Calculations on an O atom (bonded to 3 Hf at 2.02 to 2.09 Å; 2.5 Å from the defect's centre; 3.3 Å into the monoclinic HfO2 from the interface) at an O vacancy (charge -2; 2.5 Å into the monoclinic HfO2 from the interface) in a stack of (001)-oriented monoclinic HfO₂ on amorphous SiO₂ with HSE06 ΔSCF (remark: atoms' shifts narrowly missed their lab check; one small model of the interface) yield an O 1s binding energy shift with respect to the same atom without the defect of -0.70 eV. With r²SCAN ΔSCF on HSE06 geometries, we obtain for an O atom (bonded to 2 Si at 1.63 Å with an angle of 131°; 2.2 Å from the defect's centre; 0.8 Å into the 4H-SiC from the interface) at a Si vacancy (charge -1; spin moment 1 μB; 2.2 Å into the 4H-SiC from the interface) in a stack of SiO₂ on (11-20) 4H-SiC (remark: atoms' shifts narrowly missed their lab check; one small model of the interface; the mean of any spin-split line; includes a wider rearrangement of the stack; atoms move off their sites; includes this model's interface dipole) an O 1s chemical shift from the average binding energy in the bulk-like region of the amorphous SiO₂ in the absence of the defect of -1.38 eV. Calculations on an O atom (bonded to 2 Si at 1.66 to 1.67 Å with an angle of 130°; bonded to the added Si; 0.4 Å into the amorphous HfO2 from the SiO2/HfO2 interface nearest the channel's lower face) at Si on Hf's site (charge 0; 1.9 Å into the amorphous HfO2 from the SiO2/HfO2 interface nearest the channel's lower face) in a stack of HfO2/SiO2 on Si(001) with PBEsol ΔSCF on HSE06 geometries (remark: atoms' shifts narrowly missed their lab check; one small model of the interface; includes a wider rearrangement of the stack; includes this model's interface dipole) yield a ΔBE of O 1s (reference: mean line inside the a-SiO₂ on top of the channel, defect absent) of 0.03 eV, an O 1s initial-state shift relative to the mean line in the amorphous SiO₂ atop the channel, without the defect of 0.24 eV and a final-state part of the O 1s CLS referenced to the defect-free amorphous SiO₂ mean line on the channel's upper face of -0.21 eV. Calculations on an O atom (in C4H10AlO; bonded to C and Al; accepting an H bond from O) of the adsorbed product of the step O-AlEt2* + H2O2 → O-AlEt(OEt)* + H2O (earlier: AlEt3 monomer binds at O-H and loses Et as C2H6) on hydroxyl-covered (0001) face of alpha-Al₂O₃ bearing 15.3 bridged OH groups per square nanometre (coverage 0.73 per nm²) with r²SCAN ΔSCF on r²SCAN+rVV10 geometries (remark: not checked against measurements; the product may have lower forms) yield an O 1s binding energy shift relative to the O atom bonded to H and O in gas-phase H₂O₂ of -5.65 eV, an initial-state O 1s binding-energy shift referenced to O with H and O neighbors in gas-phase H₂O₂ of -3.54 eV and a final-state contribution to the O 1s core-level shift vs. gas-phase H₂O₂ O bonded to H and O of -2.11 eV. With r²SCAN ΔSCF, we obtain for an O atom (neighbours Zn at 2.00 Å (which has 4 O), Zn at 2.03 Å (5 O), In at 2.13 Å (5 O), In at 2.19 Å (5 O)) in amorphous oxide of In and Zn in the atomic ratio 1:2 (defect-free, quenched sample 3) (remark: not checked against measurements; a learned potential made the glass) an O 1s core-level shift (CLS) from the mean O binding energy in the pristine film of 0.09 eV. With r²SCAN ΔSCF on r²SCAN+rVV10 geometries, we obtain for a surface O atom (bonded to H and 2 La, and to Si of the adsorbate; donating an H bond to Cl; 0.3 Å above the adsorbate-free surface's top heavy atom; one of 2 alike) beside reacted SiH2Cl2 (split into SiH2 (on O) and 2 × Cl (on La)) on hydroxylated (0001) surface of hexagonal La₂O₃ with 10.0 OH groups per nm² (coverage 0.83 per nm²) (remark: its lab check passed, but had no case like this; one of several forms of this termination; the surface is metastable, as it has a lower form; the substrate's O line converged slowly; other products may be lower; a little less sure, as it converged slowly) an O 1s binding energy shift relative to the substrate peak of 4.47 eV and an O 1s XPS shift due to final-state effects, measured from the substrate's own peak of 1.61 eV. With PBEsol ΔSCF on HSE06 geometries, we obtain for an O atom (bonded to 1 H at 0.99 Å, 2 Zn at 2.00 to 2.09 Å and 1 In at 2.21 Å; bonded to the added H; 3.4 Å into the amorphous InGaZnO4 from the interface) at interstitial H (charge +1; 2.5 Å into the amorphous InGaZnO4 from the interface) in a stack of all-amorphous SiO₂-on-InGaZnO₄ stack (remark: atoms' shifts narrowly missed their lab check; one small model of the interface) an O 1s chemical shift from the average binding energy in the bulk-like region of the amorphous InGaZnO₄ in the absence of the defect of 1.47 eV, an initial-state O 1s CLS vs. the mean line of the defect-free a-InGaZnO₄ interior of 0.87 eV and an O 1s binding energy shift arising from final-state effects, relative to the average line inside the amorphous InGaZnO₄ in the absence of the defect of 0.60 eV. Calculations on an O atom (neighbours Zn at 1.97 Å (which has 4 O), Zn at 2.02 Å (5 O), In at 2.13 Å (6 O), In at 2.17 Å (6 O)) in amorphous oxide of In and Zn in the atomic ratio 2:1 (defect-free, quenched sample 5) with LAK ΔSCF on r²SCAN geometries (remark: not checked against measurements; a learned potential made the glass) yield an O 1s core-level shift (CLS) from the mean O binding energy in the pristine film of 0.21 eV. Calculations on an O atom (neighbours Ga at 1.96 Å (which has 5 O), Zn at 2.08 Å (5 O), In at 2.15 Å (6 O), In at 2.18 Å (5 O)) in amorphous In-Ga-Zn oxide (In:Ga:Zn = 1:1:2) (defect-free, quenched sample 7) with LAK ΔSCF on r²SCAN geometries (remark: not checked against measurements; a learned potential made the glass) yield an O 1s core-level shift (CLS) from the mean O binding energy in the pristine film of -0.36 eV. Calculations on an O atom (neighbours Zn at 1.97 Å (which has 4 O), In at 2.12 Å (6 O), In at 2.21 Å (6 O), In at 2.29 Å (3 O); 3.16 Å from the defect) at an O vacancy (charge 0; the missing O was bonded to 3 In; nearest metals In at 1.6 Å, In at 1.9 Å, In at 2.1 Å, In at 3.6 Å and In at 3.6 Å) in amorphous In-Zn oxide (In:Zn = 5:1) with LAK ΔSCF on r²SCAN geometries (remark: not checked against measurements; a learned potential made the glass) yield an O 1s core-level shift (CLS) from the mean O binding energy in the pristine film of 0.58 eV. Calculations on an O atom (bonded to 2 Si at 1.61 to 1.62 Å with an angle of 141°; 2.0 Å from the defect's centre; 1.8 Å into the amorphous SiO2 from the interface) at a Si dangling bond (backed by two O and one Si) with added F (charge 0; 1.7 Å into the amorphous SiO2 from the interface) in a stack of Si(110)–SiO₂ interface with r²SCAN ΔSCF on HSE06 geometries (remark: atoms' shifts narrowly missed their lab check; one small model of the interface) yield an O 1s chemical shift from the average binding energy in the bulk-like region of the amorphous SiO₂ in the absence of the defect of -0.43 eV. With LAK ΔSCF on r²SCAN geometries, we obtain for an O atom (neighbours Ga at 1.95 Å (which has 5 O), In at 2.09 Å (4 O), In at 2.32 Å (5 O), In at 2.39 Å (6 O); 2.66 Å from the defect) at an O vacancy holding one H (charge +1; as H on metal; the missing O was bonded to 2 In and 2 Ga; nearest metals Ga at 1.9 Å, Ga at 2.2 Å, In at 2.4 Å, In at 2.4 Å and Zn at 3.5 Å) in amorphous multicomponent oxide with In, Ga and Zn cations in a mole ratio of 2:3:1 (remark: not checked against measurements; a learned potential made the glass; without the cell's charged background, about 0.2 eV higher per unit of positive charge) an O 1s core-level shift (CLS) from the mean O binding energy in the pristine film of 0.03 eV. Calculations on an O atom (of a hydroxyl; neighbours Ga at 2.03 Å (which has 5 O), Zn at 2.09 Å (5 O), Ga at 2.10 Å (4 O); H at 1.009 Å; 1.01 Å from the defect) at interstitial H (charge -1; as a hydroxyl; nearest metals Ga at 2.3 Å, Ga at 2.4 Å, Ga at 2.4 Å, Zn at 2.7 Å and Ga at 3.1 Å) in amorphous oxide of Ga and Zn in the atomic ratio 5:1 with LAK ΔSCF on r²SCAN geometries (remark: a learned potential made the glass; metals trap two of the electrons; includes a lasting rearrangement of the glass; without the cell's charged background, about 0.2 eV higher per unit of positive charge) yield an O 1s core-level shift (CLS) from the mean O binding energy in the pristine film of 0.86 eV. Calculations on an O atom (bonded to 2 Si at 1.61 to 1.62 Å with an angle of 130°; 4.6 Å from the defect's centre; 1.6 Å into the amorphous SiO2 from the interface) at an O vacancy (charge 0; 0.2 Å into the amorphous SiO2 from the interface) in a stack of SiO2 on Si3N4 with HSE06 ΔSCF (remark: atoms' shifts narrowly missed their lab check; one small model of the interface) yield an O 1s binding energy shift with respect to the same atom without the defect of -0.07 eV. Calculations on an O atom (bonded to 3 Si at 1.73 to 1.84 Å; 4.6 Å from the defect's centre; 0.7 Å into the amorphous Si4O5N2 from the interface) at an O vacancy (charge +1; spin moment 1 μB; 4.7 Å into the amorphous Si4O5N2 from the interface) in a stack of Si4O5N2 on Si(001) with r²SCAN ΔSCF on HSE06 geometries (remark: atoms' shifts narrowly missed their lab check; one small model of the interface; the mean of any spin-split line; atoms move off their sites; a bond of the stack has broken) yield an O 1s chemical shift from the average binding energy in the bulk-like region of the amorphous Si₄O₅N₂ in the absence of the defect of 1.57 eV. Calculations on an O atom (neighbours Zn at 2.01 Å (which has 4 O), Zn at 2.03 Å (5 O), Zn at 2.04 Å (3 O), Zn at 2.05 Å (5 O); 3.37 Å from the defect) at an O vacancy with one H 2.4 Å away (charge -1; as H on metal; the missing O was bonded to 1 In and 2 Zn; the metals nearest to the vacant site are Zn at 1.5 Å, Zn at 1.6 Å, In at 2.4 Å, Zn at 2.8 Å and Zn at 2.9 Å) in amorphous multicomponent oxide with In, Ga and Zn cations in a mole ratio of 5:1:6 with HSE06 ΔSCF on r²SCAN geometries (remark: not checked against measurements; a learned potential made the glass; it may ionize in a larger cell; metals trap two of the electrons, and in HSE06 such forms are almost never as stable as charge +1; without the cell's charged background, about 0.2 eV higher per unit of positive charge) yield an O 1s core-level shift (CLS) from the mean O binding energy in the pristine film of -0.62 eV. Calculations on Sc on Hf's site next to a vacancy of O in HfZrO4 (Pc) (polar orthorhombic phase, Hf and Zr in alternate (001) planes, charge -1, on the O site with 2 Hf at 2.13 to 2.25 Å and 2 Zr at 2.13 to 2.26 Å, atom: O with 1 Hf at 2.01 Å, 1 Zr at 2.12 Å and 1 Sc at 2.14 Å, 2.1 Å from the defect) with PBEsol ΔSCF on r²SCAN geometries (remark: such values missed their lab check) yield an O 1s core-level shift relative to the same site in the perfect crystal of -0.36 eV and an O 1s BE shift referenced to the mean over O sites in the pristine host of -0.59 eV. Calculations on an O atom (neighbours Zn at 1.91 Å (which has 4 O), Zn at 1.99 Å (4 O), In at 2.09 Å (5 O), Zn at 2.13 Å (6 O); 3.18 Å from the defect) at an O vacancy holding one H (charge +1; as H on metal; the missing O was bonded to 1 In and 3 Zn; nearest metals Zn at 2.0 Å, In at 2.2 Å, Zn at 2.3 Å, In at 3.0 Å and Zn at 3.1 Å) in amorphous oxide of In and Zn in the atomic ratio 1:1 with r²SCAN ΔSCF (remark: not checked against measurements; a learned potential made the glass; includes a lasting rearrangement of the glass; without the cell's charged background, about 0.2 eV higher per unit of positive charge) yield an O 1s core-level shift (CLS) from the mean O binding energy in the pristine film of 0.09 eV. Calculations on an O atom (neighbours Ga at 1.86 Å (which has 4 O), Ga at 1.88 Å (4 O), Zn at 2.04 Å (4 O); 3.5 Å from the defect) at an O vacancy (charge 0; the missing O was bonded to 2 Ga and 1 Zn; nearest metals Ga at 1.2 Å, Ga at 1.7 Å, Zn at 2.7 Å, Ga at 3.1 Å and Zn at 3.3 Å) in amorphous oxide of Ga and Zn in the atomic ratio 1:1 with HSE06 ΔSCF on r²SCAN geometries (remark: not checked against measurements; a learned potential made the glass) yield an O 1s core-level shift (CLS) from the mean O binding energy in the pristine film of 0.28 eV. Calculations on an O atom (bonded to 3 Hf at 2.02 to 2.13 Å; 1.8 Å from the defect's centre; 3.3 Å into the amorphous HfO2 from the interface) at an O vacancy (charge +2; 4.2 Å into the amorphous HfO2 from the interface) in a stack of amorphous HfO2 on monolayer WS2 with HSE06 ΔSCF on HSE06+D3(BJ) geometries (remark: atoms' shifts narrowly missed their lab check; one small model of the interface) yield an O 1s chemical shift from the average binding energy in the bulk-like region of the amorphous HfO₂ in the absence of the defect of 0.94 eV. Calculations on an O atom (neighbours Zn at 1.95 Å (which has 4 O), Zn at 1.96 Å (4 O), Zn at 2.15 Å (4 O), In at 2.18 Å (6 O); 2.9 Å from the defect) at an O vacancy holding one H (charge +1; as H on metal; the missing O was bonded to 2 In and 2 Zn; nearest metals Zn at 2.0 Å, Zn at 2.0 Å, In at 2.2 Å, In at 2.9 Å and Zn at 3.2 Å) in amorphous oxide of In and Zn in the atomic ratio 1:5 with r²SCAN ΔSCF (remark: not checked against measurements; a learned potential made the glass; without the cell's charged background, about 0.2 eV higher per unit of positive charge) yield an O 1s core-level shift (CLS) from the mean O binding energy in the pristine film of 0.03 eV. Calculations on titanium-site vanadium in rutile titanium dioxide (charge +1, atom: O with 1 V at 1.76 Å and 2 Ti at 2.08 to 2.13 Å, 1.8 Å from the defect) with PBEsol ΔSCF on r²SCAN geometries (remark: such values missed their lab check) yield a ΔE_B(O 1s) relative to the perfect crystal of 0.32 eV. With HSE06 ΔSCF, we obtain for an O atom (bonded to 3 Al at 1.78 to 1.93 Å; 2.3 Å from the defect's centre; 4.3 Å into the amorphous Al2O3 from the interface) at an O vacancy (charge 0; 2.6 Å into the amorphous Al2O3 from the interface) in a stack of amorphous Al₂O₃ layer on beta-Ga₂O₃(-201) (remark: atoms' shifts narrowly missed their lab check; one small model of the interface; the glass has partly ordered) an O 1s binding energy shift with respect to the same atom without the defect of 0.15 eV. With HSE06 ΔSCF, we obtain for an O atom (bonded to 1 Zn at 1.97 Å and 3 Hf at 2.00 to 2.58 Å; 3.6 Å from the defect's centre; 1.6 Å into the amorphous HfO2 from the interface) at an O vacancy (charge +2; 1.1 Å into the amorphous HfO2 from the interface) in a stack of all-amorphous HfO₂-on-InGa₃Zn₂O₈ stack (remark: atoms' shifts narrowly missed their lab check; one small model of the interface; includes a wider rearrangement of the stack) an O 1s chemical shift from the average binding energy in the bulk-like region of the amorphous HfO₂ in the absence of the defect of 0.63 eV.